Simulation summary

MACE-MPA-0 (machine-learned potential) predicts that V2Cu3Pd3 in Fmmm has a lowest optical phonon at the zone centre (negative if imaginary) of 61.32 cm⁻¹.
SevenNet-l3i5 (machine-learned potential) gives Cd₆Ni in R-3 a lowest optical phonon at the zone centre (negative if imaginary) of 42.32 cm⁻¹.
PET-MAD-S 1.6 (machine-learned potential) gives SrCaAs4 in C2/m a lowest optical phonon at the zone centre (negative if imaginary) of 54.28 cm⁻¹.
HSE06 predicts that La₄TaAs₂Te in P2/m (remark: doubtful: the run may have ended in a false, metastable or unconverged electronic or spin state) has a lowest optical phonon at the zone centre (negative if imaginary) of -64.80 cm⁻¹.
MACE-MPA-0 (machine-learned potential) predicts that YIr₂GeP in I4mm has a lowest optical phonon at the zone centre (negative if imaginary) of 82.57 cm⁻¹.
SevenNet-l3i5 (machine-learned potential) gives Pt₈Pb in I4/mmm a lowest optical phonon at the zone centre (negative if imaginary) of 38.28 cm⁻¹.
MACE-MPA-0 (machine-learned potential) gives MnPt₂ in Pnma a lowest optical phonon at the zone centre (negative if imaginary) of 57.52 cm⁻¹.
PET-MAD-S 1.6 (machine-learned potential) predicts that Zr3NbC2N2 in R-3m has a lowest optical phonon at the zone centre (negative if imaginary) of 117.5 cm⁻¹.
PBEsol predicts that Pb2FeH6 in Fm-3m has a lowest optical phonon at the zone centre (negative if imaginary) of 69.53 cm⁻¹, an onset of strong absorption (10 per μm) of 2.243 eV, a reflectance at 589 nm of 34.15 %, a refractive index at 589 nm of 3.772, an extinction coefficient at 589 nm of 0.375 and a refractive index at 193 nm of 1.110.
PBEsol gives TaWRuNi5 in Amm2 a lowest optical phonon at the zone centre (negative if imaginary) of 92.89 cm⁻¹.
SevenNet-0 (machine-learned potential) gives BaCa₂InO₄F in I4/mcm a lowest optical phonon at the zone centre (negative if imaginary) of 50.54 cm⁻¹.
PBEsol predicts that SrAg₄Sb₄ in I4/m has a lowest optical phonon at the zone centre (negative if imaginary) of 18.05 cm⁻¹.
HSE06 gives Ta₂Co₂Ag in P4/mbm a lowest optical phonon at the zone centre (negative if imaginary) of 71.97 cm⁻¹.
vdW-DF3-opt2 gives C₂H₃P in Cmc2₁ (under an applied pressure of 4.5 GPa) a lowest optical phonon at the zone centre (negative if imaginary) of 112.1 cm⁻¹.
PET-OMat-S (machine-learned potential) gives Li4YSc3Te8 in C2/m a lowest optical phonon at the zone centre (negative if imaginary) of 50.21 cm⁻¹.
PET-OMat-S (machine-learned potential) predicts that TiCo₄Al₃ in I4/mmm has a lowest optical phonon at the zone centre (negative if imaginary) of 191.9 cm⁻¹.
PET-OMAD-S (machine-learned potential) predicts that Mg₄LaZn in Pmma has a lowest optical phonon at the zone centre (negative if imaginary) of 44.64 cm⁻¹.
PET-OMat-S (machine-learned potential) gives Y₂NiPdSn in Imm2 a lowest optical phonon at the zone centre (negative if imaginary) of 78.21 cm⁻¹.
PET-OMat-S (machine-learned potential) predicts that Hf₈Ru₃Au in P4/mmm has a lowest optical phonon at the zone centre (negative if imaginary) of 30.84 cm⁻¹.
PBEsol gives AuScO₂ in R-3m a lowest optical phonon at the zone centre (negative if imaginary) of 111.1 cm⁻¹, a mean electronic relative permittivity of 7.627 and a long-wavelength refractive index (mean over directions) of 2.762.
MACE-MPA-0 (machine-learned potential) gives Sc4PtNi2In in R-3m a lowest optical phonon at the zone centre (negative if imaginary) of -33.02 cm⁻¹.
PBEsol predicts that InWN₃ in Pmc2₁ has a lowest optical phonon at the zone centre (negative if imaginary) of 36.40 cm⁻¹, an onset of strong absorption (10 per μm) of 1.860 eV, a reflectance at 589 nm of 43.73 %, a refractive index at 589 nm of 4.664, an extinction coefficient at 589 nm of 1.037 and a refractive index at 193 nm of 2.188.
MACE-MPA-0 (machine-learned potential) predicts that Sc₃CoGa₃Ge₂ in P-62m has a lowest optical phonon at the zone centre (negative if imaginary) of 104.5 cm⁻¹.
PBEsol gives K₂LaRuO₆ in Fm-3m a lowest optical phonon at the zone centre (negative if imaginary) of 21.17 cm⁻¹.